{"formula": "methylated amorphous SiO₂ as a model for SiOCH, with 2.8 Si–CH₃ nm⁻² and 1.4 OH nm⁻²", "case": "reaction O-H* + Ru(EtCp)(NC4H4) → O-Ru(NC4H4)* + EtCpH (Ru(EtCp)(NC4H4) = (ethylcyclopentadienyl)(pyrrolyl)ruthenium), surface cell area 1.45 nm², p = 10 Pa", "xc": "transition-state theory on ωB97M-V//r²SCAN+rVV10", "remark": "r2SCAN+rVV10 missed its lab check on sticking probabilities; a lower path may exist; one patch of a glass that a learned potential made; the slab may have a lower form", "log10 of the rate constant of the reaction from the adsorbed state in s⁻¹ (250 °C)": -11.9}